Computed values

| Formula | Space group | Case | Functional | Remark | Substitution energy [eV] |
|---|---|---|---|---|---|
| Pt3Se4 | I4_1/amd | Cu(Pt) (6-fold site), 1 in 12 | r²SCAN | doubtful: it includes the strain energy of another functional's geometry | 0.7 |